* C in Fd-3m, Be on C's site next to Sn on C's site, charge 0, atom: C with 3 C at 1.52 to 1.56 Å, 1 Be at 1.66 Å and 1 Sn at 2.30 Å, 1.7 Å from the defect: HSE06 ΔSCF on r2SCAN geometries (remark: such values missed their lab check; one k-point can split like atoms by about 0.3 eV) core-level C 1s binding-energy shift (relative to the perfect crystal) -1.22 eV
* Ir(111), with a quarter layer of O in fcc hollows (2×2), Mo atom (bonded to O and 4 Cl, and to O of the surface) of intact adsorbed MoOCl4, coverage 0.98 per nm²: PBEsol ΔSCF on r2SCAN+rVV10 geometries (remark: its lab check passed, but had no case like this; its calibration, in a metal, may not carry over; at best metastable, as a reacted form is lower; less sure for a transition metal in a compound) core-level Mo 3d5/2 binding energy (from the Fermi level, calibrated to one measured line) 229.64 eV
* Sr/W-codoped HfO2 in the antipolar Pbca phase, 3.12 cation% Sr and 3.12 cation% W, 0 GPa, Hf30SrWO64 quasirandom supercell, single configuration: DFT-LDA (remark: not checked against measurements) shortest edge of the pseudocubic cell 4.962 Å, middle edge of the pseudocubic cell 5.014 Å, longest edge of the pseudocubic cell 5.184 Å
* Cl on O's site in amorphous In-Ga-Zn oxide (In:Ga:Zn = 1:1:2), at an O site originally bonded to Ga at 1.90 Å, Zn at 2.08 Å, In at 2.09 Å, Zn at 2.25 Å: DD-PBE0 (remark: a learned potential made the glass; not checked against measurements; one site in one model; a lower form exists; includes a lasting rearrangement of the glass) Fermi level, counted upwards from the conduction band minimum, at which the ion takes two electrons and parts into a neutral O vacancy and a distant ion (charge +1) -0.42 eV
* vacant O site near the interface of orthorhombic-phase HfO2(100) on amorphous Al2O3, a-Al2O3 side, 1.9 Å from interface 2, site with 3 Al nearest neighbors: HSE06 hybrid DFT (remark: one site in one model; this method missed its lab check) isotropic Al-27 hyperfine coupling of the atom with the most spin (charge state +1) 644.6 MHz
* individual In adatom at the Zn(0001) B-step with triangular microfacets: RPBE (remark: the same calculation in r2SCAN+rVV10 missed its lab check on metal adatoms) adsorption energy at the step's foot, from the free atom (negative if bound) -1.920 eV
* zinc-blende GeSi, silicon-site tungsten (W_Si), ordered configuration, -1 charge state, spin moment 1 μB, carrier scattering excluded, defect density 1e20 cm⁻³: r2SCAN + T-matrix and Boltzmann transport (remark: this method missed its lab check on dopants that give free carriers; leaves out scattering by the defect's spin or reorientation; the real, disordered material conducts heat much less well; the force constants are rough; sensitive to a small gap between the defect's levels) lattice thermal conductivity at 300 K (with only the defect's mass change) 42.7 W/(m K), lattice thermal conductivity at 300 K (with only the defect's force-constant change) 53.5 W/(m K)
* magnesium at the coincidence-lattice interface of ruthenium (0001) with the titanium-terminated (111) face of TiN, area per solute 1.01 nm², supercell with 16:13 surface cells, rotation angle 13.9°, in-plane strains in TiN of 0.3% and 0.3%: r2SCAN meta-GGA (remark: this method missed its lab check; an idealized interface, with no sites tried inside the TiN; the conductor would break within itself first) Rice-Wang change in the work of separation per solute atom (negative if embrittling) (solute on the TiN fracture surface) -0.69 eV, change in the work of separation per area (solute on the TiN fracture surface) -0.11 J/m²
* vacant Si site near the boundary between Al2O3 and a Si(001) substrate, 0.4 Å into the Si from interface 2, the lower (001) face of Si against Al2O3, at a site bonded to 2 O + 2 Si, Fermi level at the VBM of Si, against Si: r2SCAN meta-GGA (remark: one site in one model; includes a wider rearrangement of the stack; the carrier is trapped on other atoms nearby; its rebonding leaves an atom further out short of a bond; not converged with the cell's size; not checked against measurements) formation energy (charge +1) 3.53 eV
* 3R-MoS2, molybdenum-site gadolinium (Gd_Mo): DD-RSH-CAM (remark: this method missed its lab check) highest stable charge 0.00 e
* the gas-phase oxidative addition Ir(Me-amd)(CO) + CH3CH2I → Ir(Me-amd)(C2H5)I(CO), Me-amd: N,N'-dimethylacetamidinate: transition-state theory with Eckart tunneling on PBE0-D3(BJ)//ωB97X-D3(BJ) (remark: the same calculation in ωB97M-V missed its lab check on rates; overstated, as the saddle lies below the reactants; may be far slower at low pressure; backside and radical paths weren't searched) log10 of the rate constant in cm³ molecule⁻¹ s⁻¹ (100 °C, high-pressure limit) -9.7, log10 of the rate constant in cm³ molecule⁻¹ s⁻¹ (200 °C, high-pressure limit) -9.8, log10 of the rate constant in cm³ molecule⁻¹ s⁻¹ (300 °C, high-pressure limit) -10.5, log10 of the rate constant in cm³ molecule⁻¹ s⁻¹ (400 °C, high-pressure limit) -11.3
* a-InGaZnO4 (low density, 5.24 g/cc), Zn atom (neighbours O at 1.91, 1.98 and 2.05 Å; H at 1.62 Å; nearest metal Zn at 2.76 Å; 1.62 Å from the defect) at an O vacancy with one H 2.6 Å away (charge -1; as H on metal; the missing O was bonded to 2 In and 2 Zn; the metals nearest to the vacant site are In at 1.6 Å, In at 2.0 Å, Zn at 2.2 Å, Zn at 2.3 Å and Ga at 3.4 Å): HSE06 ΔSCF on r2SCAN geometries (remark: not checked against measurements; a learned potential made the glass; metals trap two of the electrons, and in HSE06 such forms are almost never as stable as charge +1; without the cell's charged background, about 0.2 eV higher per unit of positive charge) core-level Zn 2p binding-energy shift (relative to its element's mean in the defect-free film) -0.19 eV
* GeS2 in the amorphous state, one HCl molecule, site of lowest insertion energy in one supercell, nearest atom of the unperturbed glass 3.56 Å from its center, tightest contact H–S 2.37 Å, thermal motion neglected: r2SCAN+rVV10 (remark: a learned potential made the glass; for the intact gas, which may also react with the glass) harmonic wavenumber of the guest with the glass held still (highest mode) 2620 cm-1, harmonic wavenumber of the guest with the glass held still (2nd highest mode) 350 cm-1, harmonic wavenumber of the guest with the glass held still (3rd highest mode) 330 cm-1, harmonic wavenumber of the guest with the glass held still (4th highest mode) 70 cm-1, harmonic wavenumber of the guest with the glass held still (5th highest mode) 40 cm-1
* gas-phase dissociative electron attachment e⁻ + Co(CO)2(NO)(PMe3) → Co(CO)2(PMe3) + NO⁻: r2SCAN-D4//ωB97X-D3(BJ) (remark: not checked against measurements) thermochemical threshold energy at 0 K 2.64 eV
* amorphous mixed oxide of indium, gallium and zinc in the atomic proportions 1:3:2, O atom (neighbours Ga at 1.87 Å (which has 4 O), Zn at 2.02 Å (5 O), Zn at 2.04 Å (4 O)), defect-free, melt-quenched sample 7, broadened by 1 eV, energy scale aligned to the experimental peak of ZnO: r2SCAN with half a core hole (remark: not checked against measurements; a learned potential made the glass) peak cross-section of the O K-edge absorption (1st of 4 peaks) 1.43 Mb, peak cross-section of the O K-edge absorption (2nd of 4 peaks) 0.95 Mb, peak cross-section of the O K-edge absorption (3rd of 4 peaks) 0.71 Mb, peak cross-section of the O K-edge absorption (4th of 4 peaks) 0.53 Mb
* gaseous BMe(OEt), name: ethoxo(methyl)boron: binary-encounter-Bethe (BEB) theory on G0W0 levels//ωB97X-D3(BJ) (remark: not checked against measurements) electron energy at the peak of the ionization cross section 76 eV